First-principles data

Within r2SCAN+rVV10, the reaction ZrCp(NMe2)3 → Zr(C5H5)(NMe2)2* + NMe2* (dissociative adsorption) on bare Ge(100), with buckled dimers (p(2×2)) (1.28 nm² cell) (remark: the saddle covers only a later part of the step) is found to have a transition-state interatomic distance of the Zr–Ge bond made in the reaction of 2.87 Å, a transition-state interatomic distance of the N–Ge bond made in the reaction of 1.94 Å, a TS bond length of the Zr–N bond that is cleaved of 3.07 Å and a lower bound on ν‡ (imaginary mode, absolute value) of 32 cm^-1.